Calculated properties

Calculations on CsRbSnI₆ (P42₁2) with r2SCAN+rVV10 yield a density ρ of 4.74 g/cc and a cohesion energy of 2.58 eV atom⁻¹.